Simulation summary

r2SCAN+rVV10 predicts that KTl2AsCl6 in C2/m has a D_calc of 4.07 g/cm³, an E_hull (compound itself excluded from the hull) of 34 meV per atom and a cohesive energy per atom of 2.93 eV/atom.